the gas-phase reaction Mo(OH)4 → Mo(OH)3 + OH was studied in ωB97M-V//PBE0-D3(BJ) (remark: not checked against measurements), where its bond dissociation enthalpy, ΔH_298 equals 349.8 kJ mol⁻¹, its ΔG_rxn at 298 K and 1 bar equals 307 kJ mol⁻¹, its ΔG_rxn at 500 K and 1 bar equals 277 kJ mol⁻¹ and its ΔG_rxn at 700 K and 1 bar equals 247 kJ mol⁻¹.

the gas-phase reaction SiMe3(NEtMe) → SiMe3 + NEtMe was studied in CCSD(T)//PBE0-D3(BJ) (remark: not checked against measurements), where its bond dissociation enthalpy, ΔH_298 equals 397.7 kJ mol⁻¹.

the gas-phase reaction Mg(allyl)2 → Mg(allyl) + allyl was studied in CCSD(T)//PBE0-D3(BJ) (remark: not checked against measurements; the program warned about an electronic state), where its bond dissociation enthalpy, ΔH_298 equals 216.6 kJ mol⁻¹.

the gas-phase reaction Hf(NMe2)4 → Hf(NMe2)3 + NMe2 was studied in PBE0-D3(BJ) (remark: not checked against measurements), where its bond dissociation enthalpy, ΔH_298 equals 374.2 kJ mol⁻¹ and its entropy change of the reaction at 298 K and 1 bar equals 181 J/(mol K).

Within r²SCAN-D4//PBE0-D3(BJ), the gas-phase reaction SnH3(OiPr) → SnH3 + OiPr (remark: not checked against measurements) is found to have a bond dissociation enthalpy, ΔH_298 of 304.1 kJ mol⁻¹.

Within PBE0-D3(BJ), the gas-phase reaction Si(vinyl)(OMe)3 → Si(OMe)3 + vinyl (remark: not checked against measurements) is found to have a bond dissociation enthalpy, ΔH_298 of 420.5 kJ mol⁻¹ and an entropy change of the reaction at 298 K and 1 bar of 183 J/(mol K).

the gas-phase reaction MoO2I2 → MoO2I + I was studied in ωB97M(2)//PBE0-D3(BJ), where its bond dissociation enthalpy, ΔH_298 equals 288.6 kJ mol⁻¹.

the gas-phase reaction Cr(tfac)3 → Cr(tfac)2 + tfac (tfac: trifluoroacetylacetonato) was studied in ωB97M(2)//PBE0-D3(BJ) (remark: not checked against measurements), where its bond dissociation enthalpy, ΔH_298 equals 340.2 kJ mol⁻¹.

Within ωB97M-V//PBE0-D3(BJ), the gas-phase reaction Ge(CH2tBu)Cl3 → GeCl3 + CH2tBu is found to have a bond dissociation enthalpy, ΔH_298 of 319.7 kJ mol⁻¹, a ΔG_rxn at 298 K and 1 bar of 260 kJ mol⁻¹, a ΔG_rxn at 500 K and 1 bar of 218 kJ mol⁻¹ and a ΔG_rxn at 700 K and 1 bar of 176 kJ mol⁻¹.

the gas-phase reaction WCl3(OH)3 → WCl2(OH)3 + Cl was studied in ωB97M-V//PBE0-D3(BJ), where its bond dissociation enthalpy, ΔH_298 equals 223.5 kJ mol⁻¹, its ΔG_rxn at 298 K and 1 bar equals 181 kJ mol⁻¹, its ΔG_rxn at 500 K and 1 bar equals 152 kJ mol⁻¹ and its ΔG_rxn at 700 K and 1 bar equals 123 kJ mol⁻¹.

the gas-phase reaction Al(vinyl)Cl2 → AlCl2 + vinyl was studied in CCSD(T)//PBE0-D3(BJ) (remark: not checked against measurements), where its bond dissociation enthalpy, ΔH_298 equals 383.7 kJ mol⁻¹.

Within CCSD(T)//PBE0-D3(BJ), the gas-phase reaction AlH2Ph → AlH2 + Ph (remark: not checked against measurements) is found to have a bond dissociation enthalpy, ΔH_298 of 390.0 kJ mol⁻¹.

Within PBE0-D3(BJ), the gas-phase reaction ReO3(OiPr) → ReO3 + OiPr (remark: not checked against measurements) is found to have a bond dissociation enthalpy, ΔH_298 of 406.2 kJ mol⁻¹ and an entropy change of the reaction at 298 K and 1 bar of 182 J/(mol K).

Within ωB97M(2)//PBE0-D3(BJ), the gas-phase reaction Bi(NMe2) → Bi + NMe2 (remark: not checked against measurements; a ground state's spin is unsure) is found to have a bond dissociation enthalpy, ΔH_298 of 149.6 kJ mol⁻¹.

the gas-phase reaction ScCp2H → ScCp2 + H was studied in r²SCAN-D4//PBE0-D3(BJ) (remark: not checked against measurements), where its bond dissociation enthalpy, ΔH_298 equals 279.2 kJ mol⁻¹.

Within ωB97M-V//PBE0-D3(BJ), the gas-phase reaction AlH3(PH3) → AlH3 + PH3 (remark: this method missed its lab check) is found to have a bond dissociation enthalpy, ΔH_298 of 54.6 kJ mol⁻¹, a ΔG_rxn at 298 K and 1 bar of 18 kJ mol⁻¹, a ΔG_rxn at 500 K and 1 bar of -6 kJ mol⁻¹ and a ΔG_rxn at 700 K and 1 bar of -30 kJ mol⁻¹.

the gas-phase reaction MoO(OiPr)4 → MoO(OiPr)3 + OiPr was studied in PBE0-D3(BJ) (remark: not checked against measurements), where its bond dissociation enthalpy, ΔH_298 equals 263.4 kJ mol⁻¹ and its entropy change of the reaction at 298 K and 1 bar equals 219 J/(mol K).

the gas-phase reaction Sn(NMe2)2(OiPr)2 → Sn(NMe2)(OiPr)2 + NMe2 was studied in CCSD(T)//PBE0-D3(BJ) (remark: not checked against measurements; the program warned about an electronic state), where its bond dissociation enthalpy, ΔH_298 equals 304.2 kJ mol⁻¹.

Within PBE0-D3(BJ), the gas-phase reaction Sb(OEt)3 → Sb(OEt)2 + OEt (remark: not checked against measurements) is found to have a bond dissociation enthalpy, ΔH_298 of 300.1 kJ mol⁻¹ and an entropy change of the reaction at 298 K and 1 bar of 190 J/(mol K).

Within ωB97M(2)//PBE0-D3(BJ), the gas-phase reaction GeHBr3 → GeBr3 + H is found to have a bond dissociation enthalpy, ΔH_298 of 319.3 kJ mol⁻¹.

the gas-phase reaction VOCl3 → VCl3 + O was studied in CCSD(T)//PBE0-D3(BJ) (remark: not checked against measurements; the program warned about an electronic state), where its bond dissociation enthalpy, ΔH_298 equals 571.4 kJ mol⁻¹.

Within ωB97M-V//PBE0-D3(BJ), the gas-phase reaction AlH3(AsH3) → AlH3 + AsH3 (remark: this method missed its lab check) is found to have a bond dissociation enthalpy, ΔH_298 of 43.1 kJ mol⁻¹, a ΔG_rxn at 298 K and 1 bar of 7 kJ mol⁻¹, a ΔG_rxn at 500 K and 1 bar of -17 kJ mol⁻¹ and a ΔG_rxn at 700 K and 1 bar of -40 kJ mol⁻¹.

Within ωB97M-V//PBE0-D3(BJ), the gas-phase reaction SiMe2(OH)2 → SiMe2(OH) + OH (remark: not checked against measurements) is found to have a bond dissociation enthalpy, ΔH_298 of 565.3 kJ mol⁻¹, a ΔG_rxn at 298 K and 1 bar of 515 kJ mol⁻¹, a ΔG_rxn at 500 K and 1 bar of 481 kJ mol⁻¹ and a ΔG_rxn at 700 K and 1 bar of 447 kJ mol⁻¹.

Within PBE0-D3(BJ), the gas-phase reaction BiH2(NCO) → BiH2 + NCO (remark: not checked against measurements) is found to have a bond dissociation enthalpy, ΔH_298 of 278.8 kJ mol⁻¹ and an entropy change of the reaction at 298 K and 1 bar of 145 J/(mol K).